Computed values

Formula; Symmetry; Theory; Average volume per atom [Å³ per atom]
CaZn7O8; P3m1; r²SCAN; 12.4